Calculated properties

Ba4Mn2TaSbO11F in Cm, no. 8; r²SCAN; bulk modulus K 140 GPa
Ba4Ni2ScRuO12 in R3m; r²SCAN+U; bulk modulus K 123 GPa
V25O32 in P1, no. 1; r²SCAN+U; bulk modulus K 178 GPa
SrZnS2 in Pnma, no. 62; r²SCAN; bulk modulus K 56 GPa
NbFe2AlC2 in P63/mmc, no. 194; GGA-PBEsol; bulk modulus K 222 GPa
Ca3Mn2Si4O14 in C2/c, no. 15; r²SCAN+U; bulk modulus K 98 GPa
ZnFeVO4 in Imma, no. 74; r²SCAN+U; bulk modulus K 186 GPa
Ta3Ni4WTe4 in P2/m, no. 10; r²SCAN+rVV10; bulk modulus K 59 GPa